Within PBE, orthorhombic SmLaMn₁₀ [Immm, orthorhombic] is found to have a V/N of 15.9 Å^3/atom.
Within PBE+D3(BJ), triclinic As₂S₃ [P1̄, triclinic] (-1.5% uniaxial strain along [100]) is found to have an effective mass of electrons of 0.67 m_e.
Within r²SCAN, tetragonal AlSc₄N₅ [I4/m, tetragonal] is found to have a lowest ω_opt(Γ) (< 0 if imaginary) of -86.23 cm⁻¹.
CsCl-type AgZn (+1.5% shear strain between [001] and [110]) was studied in LDA+SOC, where its DOS within ~0.2 eV of EF equals 0.242 states/eV per atom and its average vF equals 14.11 10⁵ m/s.